Within DFT (r2SCAN), the point defect O(As) in cubic boron monoarsenide (charge state -1, 2 unpaired electrons, off-center O) is found to have a length of each of the 2 shortest O–B contacts, counting neighbors of O and of its unrelaxed position of 1.43 Å, a longitudinal force constant between O and each of the 2 nearest B atoms neighboring it or its starting site of 16.1 eV/Å², a d(O–B) for the 3rd–4th closest B atoms among the neighbours of O and of its original site of 2.82 Å and a stretching constant k(O–B) for the 3rd–4th nearest B among atoms neighboring O or its starting site of 0.7 eV/Å².
Within DFT (r2SCAN), the point defect O(P) in cubic boron monophosphide (q = -1, O displaced from the lattice site after relaxation) is found to have a length of each of the 2 shortest O–B contacts, counting neighbors of O and of its unrelaxed position of 1.47 Å, a longitudinal force constant between O and each of the 2 nearest B atoms neighboring it or its starting site of 11.9 eV/Å², a d(O–B) for the 3rd–4th closest B atoms among the neighbours of O and of its original site of 2.56 Å and a stretching constant k(O–B) for the 3rd–4th nearest B among atoms neighboring O or its starting site of -0.3 eV/Å².